DFT results

Compound & Case & Functional & Remark & Result \\
\hline
substitutionally Sb-doped Zn2SnO4 (P4122) (6.25% of Zn sites, 1.5×10²¹ cm⁻³) & periodic array of neutral dopants, site beside 4 O, at the undoped r2SCAN lattice, site symmetry 2, no spin-orbit coupling & DFT-r2SCAN & not checked against measurements; the Fermi level is uncertain & Fermi level relative to the conduction band minimum 0.846 eV \\
BP (F-43m) with Se on 3.12% of the P sites (1.3×10²¹ cm⁻³) & periodic array of neutral dopants, at the undoped r2SCAN lattice, no spin-orbit coupling & DFT-r2SCAN & not checked against measurements & rigid-band E_F − E_CBM of the pure host at equal electron concentration 0.304 eV; rigid-band density of states at the Fermi level of the undoped host at the same electron concentration 6.9e+21 per eV per cm³ \\
InGaZnO4 (R3m) with W on 6.25% of the Ga sites (7.7×10²⁰ cm⁻³) & crystal with Ga and Zn in separate layers, periodic array of neutral dopants, at the undoped r2SCAN lattice, site symmetry 3m, no spin-orbit coupling & TASK on r²SCAN geometries & not checked against measurements; another form is close in energy, and other methods may prefer it & Fermi level relative to the conduction band minimum 0.904 eV \\
ZnO (P63mc) at a doping level of 1.2×10²¹ cm⁻³ (2.78% substitution of Zn by P) & periodic array of neutral dopants, at the undoped r2SCAN lattice, site symmetry m, no spin-orbit coupling & HSE06 on r²SCAN geometries & not checked against measurements; another form is close in energy, and other methods may prefer it & E_F relative to the CB edge (undoped host, equal number of excess electrons, jellium countercharge) 1.214 eV \\
InGaZnO4 (R3m) with Ta on 11.1% of the Zn sites (1.4×10²¹ cm⁻³) & crystal with Ga and Zn in separate layers, periodic array of neutral dopants, at the undoped r2SCAN lattice, site symmetry m, no spin-orbit coupling & HSE06 on r²SCAN geometries & not checked against measurements; another form is close in energy, and other methods may prefer it & Fermi level relative to the conduction band minimum 1.943 eV \\
cubic ZnS (F-43m) doped with I on 3.12% of the S sites (8.0×10²⁰ cm⁻³) & periodic array of neutral dopants, at the undoped r2SCAN lattice, no spin-orbit coupling & DFT-r2SCAN & not checked against measurements & rigid-band E_F − E_CBM of the pure host at equal electron concentration 1.010 eV; rigid-band density of states at the Fermi level of the undoped host at the same electron concentration 2.2e+21 per eV per cm³ \\
fluorine-doped α-Ga2O3 (R-3c), 4.17% O-site substitution, 2.6×10²¹ cm⁻³ & periodic array of neutral dopants, at the undoped r2SCAN lattice, no spin-orbit coupling & LAK on r²SCAN geometries & not checked against measurements & rigid-band E_F − E_CBM of the pure host at equal electron concentration 1.784 eV; rigid-band density of states at the Fermi level of the undoped host at the same electron concentration 3e+21 per eV per cm³ \\
Ge-doped BP (F-43m, 3.12% of B sites substituted, 1.3×10²¹ cm⁻³) & periodic array of neutral dopants, at the undoped r2SCAN lattice, no spin-orbit coupling & DFT-r2SCAN & not checked against measurements & E_F relative to the CB edge (undoped host, equal number of excess electrons, jellium countercharge) 0.305 eV \\